DFT results

compound  space group  case  functional  result
TiMo2  P-3m1  -  PBEsol  near-Fermi-level density of states (DOS, window half-width ≈ 0.2 eV) 1.027 states/eV per atom; Fermi-surface average of v_F 3.974 10⁵ m/s; modulus of rigidity (Hill average) 73.54 GPa; Young's modulus (Voigt–Reuss–Hill average) 198.2 GPa; C11 313.4 GPa; C12 163.1 GPa
LaYAgCu(110) slab  F-43m  12.7 Å film  HSE06  near-Fermi-level density of states (DOS, window half-width ≈ 0.2 eV) 0.726 states/eV per atom
Pt2NiCu3(001) slab  I41/amd  16.5 Å film  optPBE-vdW  near-Fermi-level density of states (DOS, window half-width ≈ 0.2 eV) 1.013 states/eV per atom
LaPt2Ga(11-20) slab  P63/mmc  10.9 Å film  r2SCAN  near-Fermi-level density of states (DOS, window half-width ≈ 0.2 eV) 0.453 states/eV per atom
MgHfAs2  -  (11-20) film, about 8 Å thick (on the ordered crystal's own axes), with Sb for the outermost As  r2SCAN  near-Fermi-level density of states (DOS, window half-width ≈ 0.2 eV) 0.215 states/eV per atom
Y4Ag2ZnAl  R-3m  (10-10) surface, 7.3 Å film  PBEsol  near-Fermi-level density of states (DOS, window half-width ≈ 0.2 eV) 1.047 states/eV per atom
TiV2Mn  Immm  -  BEEF-vdW  near-Fermi-level density of states (DOS, window half-width ≈ 0.2 eV) 1.032 states/eV per atom; Fermi-surface average of v_F 3.026 10⁵ m/s
RhNiCuZn  F-43m  -  HSE06  near-Fermi-level density of states (DOS, window half-width ≈ 0.2 eV) 0.634 states/eV per atom; Fermi-surface average of v_F 4.653 10⁵ m/s
Ti3Ni2  P4/mmm  -  r2SCAN  near-Fermi-level density of states (DOS, window half-width ≈ 0.2 eV) 1.153 states/eV per atom
Ta5W4Ru  P4/mmm  -  PBEsol  near-Fermi-level density of states (DOS, window half-width ≈ 0.2 eV) 0.495 states/eV per atom; modulus of rigidity (Hill average) 97.72 GPa; Young's modulus (Voigt–Reuss–Hill average) 261.3 GPa; C11 418.6 GPa; C12 198.6 GPa; C13 185.4 GPa
Ti4SnC2P  P-6m2  (11-20) surface, 4.7 Å film  LDA  near-Fermi-level density of states (DOS, window half-width ≈ 0.2 eV) 0.682 states/eV per atom
Mg2PdGa3  P63/mmc  (10-10) surface, 9.0 Å film  PBEsol  near-Fermi-level density of states (DOS, window half-width ≈ 0.2 eV) 0.385 states/eV per atom
Mg3La3PdIn2  -  (10-10) film, about 13 Å thick (on the ordered crystal's own axes)  PBEsol  near-Fermi-level density of states (DOS, window half-width ≈ 0.2 eV) 1.141 states/eV per atom
CaLa4Zn5(110) slab  P4/mmm  5.2 Å film  vdW-DF2  near-Fermi-level density of states (DOS, window half-width ≈ 0.2 eV) 1.433 states/eV per atom
HfPtPd2(001) slab  Cmcm  9.2 Å film  r2SCAN+SOC  near-Fermi-level density of states (DOS, window half-width ≈ 0.2 eV) 0.327 states/eV per atom
NbW  P4/nmm  -  r2SCAN  near-Fermi-level density of states (DOS, window half-width ≈ 0.2 eV) 0.594 states/eV per atom; Fermi-surface average of v_F 7.309 10⁵ m/s